Computed values

Q: What does ωB97X-D3(BJ) give for the transition state of the gas-phase ligand exchange TiCpCl3 + AlH3 → TiHCl3 + AlH2Cp (step 1 of the 2-step singlet mechanism)?
A: The Ti–C distance (bond broken in the reaction) is 2.33 Å, the MBO(Ti–C) for the bond broken during the reaction is 2.06, the Al–H distance (bond broken in the reaction) is 1.57 Å, the MBO(Al–H) for the bond broken during the reaction is 0.84, the d(Ti–H) for the bond formed by the reaction is 2.57 Å and the Mayer bond order for the titanium–hydrogen bond established in the course of the reaction is 0.12.